At the PET-MAD-S 1.6 (machine-learned potential) level, HfSe6Sr2Ti (space group No. 99) (at 1.5 GPa) shows an atomic volume of 26.8 Å³/atom.

According to r2SCAN, NaO4TlZn3 (space group No. 8) has an atomic volume of 13.9 Å³/atom.